MS0 predicts that Sc3Ti3FeBiSb [P-6] has a net spin moment of 0.3 μB/atom.

DFT (PBEsol) predicts that the (110) facet of NiPtFe4 [Pmmm] (t_film = 4.2 Å) has a maximum site-projected spin moment of 2.901 μB.

HSE06 hybrid DFT predicts that the (100) facet of CuBi2O4 [I4/mmm] (t_film = 9.8 Å) (remark: doubtful: it includes the strain energy of another functional's geometry) has a surface energy σ of 0.6 J m-2.

OFR2 predicts that BiSnAg [I4mm] has a calculated band gap Eg of 0.0 eV.

r2SCAN meta-GGA predicts that VMnKF6 [P312] has a maximum site-projected spin moment of 4.412 μB.

HISS+SOC gives the (110) facet of Sc2AsSb [P4/mmm] (t_film = 11.2 Å) an IP of 4.5 eV.

BEEF-vdW predicts that a (110) thin film of Co2Ir3W (~8 Å thick, indexed on the ordered crystal's axes, outermost Co replaced by Ni) has a net spin moment of 0.3 μB/atom.

DFT (PBEsol) predicts that AlRh5 [P4/mmm] has a DOS near EF (about ±0.2 eV) of 1.101 states/eV per atom.